cubic In3GaSb4 [#215]; DFT-PBE; energy of mixing ΔE_mix (reference states: InSb and GaSb, both in space group F-43m) 10.35 meV per atom
cubic BaSrHfTiO6 [#216], neutral Ba vacancy defect, 40-atom simulation cell; DFT-PBE; average nearest-neighbor outward relaxation at the defect site 0.062 Å; largest displacement magnitude among host-lattice atoms 0.064 Å